BaIr (P6_3/mmc, no. 194), neutral interstitial C atom, 32-atom cell, Ba-rich growth conditions
functional: mBEEF
remark: doubtful: it includes the strain energy of another functional's geometry
ΔEf: 0.9 eV

ScVFe4 (F-43m, no. 216), neutral Fe vacancy, 24-atom supercell, elemental reference states
functional: PBEsol
remark: doubtful
ΔEf: 2.1 eV

Ti3Ta2NbRu6 (P-3m1, no. 164), neutral Nb-on-Ru antisite (next to 1 Nb, 3 Ta and 4 Ti), 36-atom supercell, elemental reference states
functional: PET-OMat-S (machine-learned potential)
ΔEf: 0.0 eV

Sr2Cu4GaSn3 (P-4m2), neutral Sn vacancy (5-fold site), 30-atom cell, from the pure elements
functional: HSE06
remark: doubtful: it includes the strain energy of another functional's geometry
ΔEf: 1.7 eV

CaInAlS4 (Cmcm, no. 63), neutral Ca-on-In antisite, 28-atom supercell, elemental reference states
functional: PBEsol
ΔEf: -1.6 eV

Ir2RhCo4Ni (P4/mmm), neutral Ir vacancy (next to 8 Co and 4 Rh), 32-atom cell, from the pure elements
functional: PBEsol
ΔEf: 1.7 eV

Ni2Cu7 (P-31m, no. 162), neutral Cu vacancy (next to 10 Cu and 2 Ni), 27-atom cell, Ni-rich growth conditions
functional: LDA
remark: doubtful: it includes the strain energy of another functional's geometry
ΔEf: 1.5 eV

V6GeSb (Pm-3, no. 200), neutral Ge vacancy, 32-atom supercell, elemental reference states
functional: PET-MAD-S 1.6 (machine-learned potential)
ΔEf: 5.0 eV

W2Mo2S5Te3 (Pm, no. 6), neutral W-on-Mo antisite (next to 4 S and 2 Te), 24-atom supercell, elemental reference states
functional: PET-OMat-S (machine-learned potential)
remark: doubtful: it includes the strain energy of another functional's geometry
ΔEf: 0.4 eV

B6PAs3Sb2 (P3m1, no. 156), neutral interstitial O atom, 48-atom supercell, elemental reference states
functional: HSE06
remark: doubtful: it includes the strain energy of another functional's geometry
ΔEf: -2.0 eV

NbCo4Ni (F-43m, no. 216), neutral Nb vacancy, 24-atom supercell, elemental reference states
functional: HSE06
remark: doubtful: it includes the strain energy of another functional's geometry
ΔEf: 1.6 eV

ordered Mg0.5Zn0.5Se (P3m1, no. 156), neutral Se vacancy (site 4 of 6), 36-atom supercell, elemental reference states
functional: MACE-MPA-0+D3(BJ) (machine-learned potential)
ΔEf: 4.2 eV

ditantalum pentoxide (Cmmm, no. 65), neutral Ta self-interstitial, 28-atom cell, Ta-rich growth conditions
functional: PBEsol
ΔEf: 2.8 eV

HfTiBi (Pnma, no. 62), neutral Bi vacancy, 24-atom supercell, elemental reference states
functional: r²SCAN+SOC
remark: doubtful: it includes the strain energy of another functional's geometry
ΔEf: 2.1 eV

LiH3O2 (C2/m, no. 12), neutral H vacancy (site 1 of 2), 48-atom supercell, elemental reference states
functional: LDA
remark: doubtful: it includes the strain energy of another functional's geometry
ΔEf: 3.5 eV

NbSn2S6, neutral Nb vacancy in a sheet, 36-atom supercell, elemental reference states
functional: PET-OMAD-S (machine-learned potential)
ΔEf: 7.3 eV